DFT results

compound  system  theory  remark  result
Si DB with Si_2O backbonding near the Al$_2$O$_3$/Si(001) interface  0.6 Å into the Si from interface 2, the lower (001) face of Si against Al2O3, total charge 0, reaction: Si• + HF → Si-F + H  HSE06  one path at one site in one model; the released atom ends up bonded, not free; an end point may not be fully relaxed; the path dips below its start; not checked against measurements  initial-state energy, E$_{IS}$, with the lone neutral dangling bond and HF in the gas phase as the energy zero -0.07 eV
gallium dangling bond back-bonded to three nitrogen atoms near the interface of HfO$_2$ with the (0001) surface of GaN  0.7 Å into the GaN from interface 1, the Ga face, (0001), of GaN against HfO2, total charge 0, reaction: Ga• + HF → Ga-F + H  RPBE  one path at one site in one model; the released atom ends up bonded, not free; not checked against measurements  initial-state energy, E$_{IS}$, with the lone neutral dangling bond and HF in the gas phase as the energy zero 0.46 eV; transition-state energy relative to the isolated neutral dangling bond and gas-phase HF 1.24 eV
Ge DB with Ge_2O backbonding near the HfO$_2$/Ge(001) interface  0.4 Å into the Ge from interface 2, the lower (001) face of Ge against HfO2, total charge 0, reaction: among the atoms of Ge• + HF, a step that breaks Ge-O, O-Hf, O-Hf, O-Hf, Hf-O, Hf-O, Hf-O, O-Hf, O-Hf, O-Hf, O-H and Hf-F and forms Ge-F and Ge-H  HSE06  one path at one site in one model; the start was held apart, and is no minimum; may include a change elsewhere in the stack; the path dips below its start; not checked against measurements  initial-state energy, E$_{IS}$, with the lone neutral dangling bond and HF in the gas phase as the energy zero -0.61 eV
SiO$_2$ on pseudomorphic Si$_{0.5}$Ge$_{0.5}$(001) with the in-plane lattice constant of Si  Si dangling bond (backed by two Si and one Ge, a centre of the Pb family) near the interface, 0.9 Å into the Si0.5Ge0.5 from interface 1, total charge 0, reaction: Si• + HF → Si-F + H  HSE06  one path at one site in one model; the released atom ends up bonded, not free; an end point may not be fully relaxed; not checked against measurements  initial-state energy, E$_{IS}$, with the lone neutral dangling bond and HF in the gas phase as the energy zero -0.12 eV
As_2O≡Ga• centre near the interface of Al$_2$O$_3$ on Ga-terminated GaAs(001)  0.8 Å into the GaAs from interface 1, the upper cation-terminated (001) face of GaAs against Al2O3, total charge 0, reaction: among the atoms of Ga• + HF, a step that breaks As-Ga, Al-O and F-H and forms Al-F  HSE06  one path at one site in one model; an end point may not be fully relaxed; not checked against measurements  initial-state energy, E$_{IS}$, with the lone neutral dangling bond and HF in the gas phase as the energy zero 0.15 eV; final-state energy relative to the isolated neutral dangling bond and gas-phase HF -0.80 eV